Simulation summary

formula, space group, functional, remark, heat of formation [eV atom⁻¹]
Al₄PN₃, P4̄3m, LAK, -, -1.08
Y4Se5S, P-1, DFT-LDA, doubtful: it includes the strain energy of another functional's geometry, -1.94
KLaTi₂O₆, C2/m, mBEEF, doubtful: it includes the strain energy of another functional's geometry, -3.32
KNaIn₂I₃Br, Pm, HSE06 hybrid DFT, -, -1.11